Simulation summary

amorphous InGaZnO4, In atom (neighbours O at 2.14, 2.16, 2.18, 2.19, 2.23 and 2.27 Å; nearest metal Zn at 3.08 Å; 6.01 Å from the defect) at an O vacancy (charge +1; the missing O was bonded to 2 In, 1 Ga and 1 Zn; nearest metals Zn at 2.2 Å, In at 2.3 Å, In at 2.3 Å, Ga at 2.5 Å and Zn at 3.3 Å) by r2SCAN meta-GGA (remark: not checked against measurements; a learned potential made the glass; the structure isn't a minimum in HSE06; it may ionize in a larger cell; this method's Ga and In couplings were 30 to 70% too small in two measured radicals; the isotropic part lacks core polarization; this form is never the stable one in HSE06) -> isotropic hyperfine constant A$_{iso}$ of ¹¹⁵In 79.2 MHz, ¹¹⁵In HFCC (smallest-magnitude principal component) 78.2 MHz, intermediate-magnitude principal value of the ¹¹⁵In hyperfine tensor 78.3 MHz, A$_{max}$(¹¹⁵In) (hyperfine principal value of largest magnitude) 81.2 MHz